First-principles data

Compound  Symmetry  Functional  Remark  E_f [eV atom⁻¹]
PtSn4  Ccce, #68  rev-vdW-DF2  doubtful: it includes the strain energy of another functional's geometry  -0.31
Sn5Ge4Si3  P3m1, #156  r2SCAN  -  0.15
CsAuBr2  P4/nmm, #129  PBEsol  -  -0.96
MnCu4ZnGaSn  P4/mmm, #123  MACE-MPA-0 (machine-learned potential)  -  0.00